First-principles data

Crystal, Functional, Remark, Result
film of Ca(110) (Fm-3m) on Al2O3(100) (C2/m), r2SCAN+rVV10, this method failed a lab check: work of separation, W_sep 0.57 J/m2
film of SrHfO3(010) (Pnma) on Al2O3(100) (C2/m), r2SCAN+rVV10, -, W_sep 2.13 J/m2; minimum interfacial distance 1.92 angstrom; potential step due to the interface dipole -1.07 eV